{"formula": "CsNa2Sn2Cl7", "sg": "Imm2", "xc": "r²SCAN+rVV10", "abs(CQ) for Na [MHz]": 0.659, "max. NQR freq. (Na) [MHz]": 0.353, "electric field gradient Vzz at Sn [×10²¹ V/m²]": -5.83, "Sn-site field-gradient asymmetry parameter": 0.01}
{"formula": "MnSO3", "sg": "R-3", "xc": "r²SCAN+U", "abs(CQ) for S [MHz]": 36.5, "max. NQR freq. (S) [MHz]": 18.3}
{"formula": "SrIrZnSn2", "sg": "P4/nmm", "xc": "DFT (r2SCAN)", "abs(CQ) for Zn [MHz]": 8.17, "max. NQR freq. (Zn) [MHz]": 2.45}
{"formula": "BaPdThSe3", "sg": "Cmcm", "xc": "r²SCAN+rVV10", "abs(CQ) for Th [MHz]": 957, "max. NQR freq. (Th) [MHz]": 279}
{"formula": "KNdS2", "sg": "R-3m", "xc": "r²SCAN+rVV10", "abs(CQ) for S [MHz]": 0.150, "max. NQR freq. (S) [MHz]": 0.075}
{"formula": "GeS", "sg": "P3m1", "xc": "r²SCAN+rVV10", "abs(CQ) for S [MHz]": 6.07, "max. NQR freq. (S) [MHz]": 3.04}
{"formula": "ScHfNi2", "sg": "Amm2", "xc": "DFT (r2SCAN)", "abs(CQ) for Hf [MHz]": 329, "max. NQR freq. (Hf) [MHz]": 69.8}
{"formula": "Ti5InGa2", "sg": "I4/mcm", "xc": "DFT (r2SCAN)", "abs(CQ) for Ga [MHz]": 17.2, "max. NQR freq. (Ga) [MHz]": 8.62}
{"formula": "MnRuSi2", "sg": "Pmma", "xc": "DFT (r2SCAN)", "abs(CQ) for Ru [MHz]": 5.75, "max. NQR freq. (Ru) [MHz]": 1.68}
{"formula": "HfNbSi", "sg": "P4/nmm", "xc": "DFT (r2SCAN)", "abs(CQ) for Nb [MHz]": 15.8, "max. NQR freq. (Nb) [MHz]": 2.63, "electric field gradient Vzz at Si [×10²¹ V/m²]": -1.15, "Si-site field-gradient asymmetry parameter": 0.00}
{"formula": "KNiPu2S4", "sg": "Cmcm", "xc": "DFT (r2SCAN)", "abs(CQ) for Ni [MHz]": 20.0, "max. NQR freq. (Ni) [MHz]": 11.1}
{"formula": "PdCuZn2", "sg": "Pmmn", "xc": "DFT (r2SCAN)", "abs(CQ) for Cu [MHz]": 8.28, "max. NQR freq. (Cu) [MHz]": 4.63, "electric field gradient Vzz at Zn [×10²¹ V/m²]": 1.11, "Zn-site field-gradient asymmetry parameter": 0.13, "abs(CQ) for Zn [MHz]": 3.28, "max. NQR freq. (Zn) [MHz]": 0.982}
{"formula": "MnPd3Ga", "sg": "C2/c", "xc": "DFT (r2SCAN)", "abs(CQ) for Ga [MHz]": 8.41, "max. NQR freq. (Ga) [MHz]": 4.34}
{"formula": "Ca2Pd2Ag3", "sg": "C2/m", "xc": "DFT (r2SCAN)", "abs(CQ) for Pd [MHz]": 160, "max. NQR freq. (Pd) [MHz]": 43.8}
{"formula": "RbScGa2Cl6", "sg": "R3", "xc": "r²SCAN+rVV10", "abs(CQ) for Sc [MHz]": 0.675, "max. NQR freq. (Sc) [MHz]": 0.145}
{"formula": "La2InBi4", "sg": "P-4m2", "xc": "r²SCAN+rVV10", "abs(CQ) for In [MHz]": 52.6, "max. NQR freq. (In) [MHz]": 8.77}
{"formula": "La2Pd4Ga5", "sg": "Fmmm", "xc": "DFT (r2SCAN)", "abs(CQ) for Pd [MHz]": 51.6, "max. NQR freq. (Pd) [MHz]": 14.8}
{"formula": "Y6BiP3S2", "sg": "C2/m", "xc": "DFT (r2SCAN)", "abs(CQ) for S [MHz]": 1.26, "max. NQR freq. (S) [MHz]": 0.634}
{"formula": "Ba2Au4Ge3Sb", "sg": "P-4m2", "xc": "DFT (r2SCAN)", "abs(CQ) for Sb [MHz]": 190, "max. NQR freq. (Sb) [MHz]": 56.9}
{"formula": "CsRbPtH2", "sg": "R3m", "xc": "r²SCAN+rVV10", "abs(CQ) for Rb [MHz]": 6.46, "max. NQR freq. (Rb) [MHz]": 3.23}
{"formula": "Na2MnP5O15", "sg": "P21/m", "xc": "r²SCAN+U", "abs(CQ) for Mn [MHz]": 31.2, "max. NQR freq. (Mn) [MHz]": 9.26}
{"formula": "LiCm2RuO6", "sg": "P21/c", "xc": "DFT (r2SCAN)", "abs(CQ) for Ru [MHz]": 17.5, "max. NQR freq. (Ru) [MHz]": 5.06}
{"formula": "TiTaMnRh", "sg": "P4mm", "xc": "DFT (r2SCAN)", "abs(CQ) for Ta [MHz]": 218, "max. NQR freq. (Ta) [MHz]": 46.7, "electric field gradient Vzz at Mn [×10²¹ V/m²]": 1.58, "Mn-site field-gradient asymmetry parameter": 0.00, "abs(CQ) for Mn [MHz]": 12.6, "max. NQR freq. (Mn) [MHz]": 3.77}
{"formula": "Cs2US2Cl4", "sg": "C2/m", "xc": "r²SCAN+rVV10", "abs(CQ) for Cl [MHz]": 10.2, "max. NQR freq. (Cl) [MHz]": 5.74}